First-principles data

crystal; space group; case; functional; result
Ga2TeS; P3m1; P3m1 order with 17% unlike pairs; HSE06+D3; "theoretical density 4.718 g/cm^3; mean NN distance 2.465 angstrom; a-axis length 3.839 angstrom; unit-cell edge length c 33.00 angstrom"
cubic CdCr₂Te₄; Fd-3m, No. 227; -; PBEsol; "theoretical density 6.369 g/cm^3; mean NN distance 2.722 angstrom; a-axis length 11.49 angstrom; average nearest-neighbor distance at the 4-coordinate Te site 2.730 angstrom"
orthorhombic Lu₂SSe₂; Immm, No. 71; -; r²SCAN; "theoretical density 6.893 g/cm^3; mean NN distance 2.736 angstrom; a-axis length 3.889 angstrom; unit cell dimension b 5.567 angstrom; unit-cell edge length c 12.02 angstrom; average nearest-neighbor distance at the 6-coordinate Lu site 2.761 angstrom"
tetragonal Pd₂CuAl; P4/mmm, No. 123; -; r²SCAN; "theoretical density 9.277 g/cm^3; mean NN distance 2.627 angstrom; a-axis length 3.979 angstrom; unit-cell edge length c 3.430 angstrom; average nearest-neighbor distance at the 12-coordinate Al site 2.689 angstrom"